a mean-field microkinetic model on rev-vdW-DF2 (worse than guessing on published processes) gives thermally driven ALD of Rh on Rh(111) with (1,5-cyclooctadiene)(2,4-pentanedionato)rhodium followed by NH<sub>3</sub> (doses: 10 Pa for 2 s then 100 Pa for 10 s, with 5 s purges, acac: acetylacetonate, cod: 1,5-cyclooctadiene) (remark: this model missed its lab check; the model has no sink for the precursor's carbon, so any that stays limits growth; self-limited growth) a net growth per cycle (GPC) of Rh at 400 °C of 1.7 atoms/nm².